{"formula": "LiNbO3-type ZnSnO3", "sg": "R3c", "case": "interstitial H", "xc": "r²SCAN, against HSE06's band edges", "ΔE_form(H_i, q = +1, EF = E_VBM) for a H2 gas reservoir [eV]": -1.92}